First-principles data

Pr5As4S (1 0 0) [I4/m] / r2SCAN meta-GGA / γ_surf: 0.90 J/m²
Ag2TcCl6 (0001) [R-3] / r²SCAN+rVV10 / γ_surf: 0.16 J/m²
cubic diamond (carbon), (1 0 0) facet / r2SCAN meta-GGA / γ_surf: 5.18 J/m²; vs measured: C (diamond, Fd-3m): surface energy 5 J/m² (freshly cleaved, rounded value)
Ca5Al2As6 (0 4 1) [Pbam] / r²SCAN+rVV10 / γ_surf: 0.90 J/m²
Y3VO6 (0001) [R-3] / r2SCAN meta-GGA (remark: may be polar) / γ_surf: 1.38 J/m²
HoNiCu4 (11-21) [P-6m2], NM calculation / GGA-PBEsol / γ_surf: 1.71 J/m²
Sr2AsBr (10-14) [R-3m] / r²SCAN+rVV10 / γ_surf: 0.50 J/m²
NaSr7 (2 1 1) [Fm-3m] / r2SCAN meta-GGA / γ_surf: 0.35 J/m²
ScNi2In (3 3 1) [Fm-3m], NM calculation / r2SCAN meta-GGA / γ_surf: 1.60 J/m²
Zr2Si [I4/mcm], (332) surface / r²SCAN+rVV10 / γ_surf: 2.36 J/m²
Li5MoO5 (0 0 1) [C2/m] / r2SCAN meta-GGA (remark: may be polar) / γ_surf: 1.18 J/m²
Zn2Sn2SbAs3 (1 0 0) [C2] / r²SCAN+rVV10 / γ_surf: 0.78 J/m²
samarium dititanate (1 1 1) [Fd-3m] / r2SCAN meta-GGA (remark: may be polar) / γ_surf: 1.37 J/m²
divanadium carbide (01-12) [P-3m1] / r2SCAN meta-GGA / γ_surf: 2.90 J/m²
brannerite-type ZnV2O6 [C2/m], (111) surface / r2SCAN meta-GGA / γ_surf: 0.66 J/m²
CaCo2Ge2 (0 0 1) [I4/mmm] / r2SCAN meta-GGA / γ_surf: 1.19 J/m²
Y3Ge7 (0 6 1) [Cmmm] / r2SCAN meta-GGA / γ_surf: 0.70 J/m²
SrZnF4 [Cmc21], (110) surface / r²SCAN+rVV10 / γ_surf: 0.82 J/m²
Cu6MoO8 (1 0 0) [Pm-3] / r2SCAN meta-GGA / γ_surf: 0.95 J/m²
NdAgO2 (01-12) [R-3m] / r2SCAN meta-GGA / γ_surf: 0.68 J/m²
Hf2Zn3 (1 7 0) [Cmcm] / r2SCAN meta-GGA / γ_surf: 1.70 J/m²
ScV3O9 [P21/m], (100) surface / r2SCAN meta-GGA / γ_surf: 0.38 J/m²
ScNbGaC (10-10) [P-6m2] / r2SCAN meta-GGA / γ_surf: 1.72 J/m²
Ba3Pt2Zn2As4 (01-13) [P-3m1] / r2SCAN meta-GGA / γ_surf: 0.52 J/m²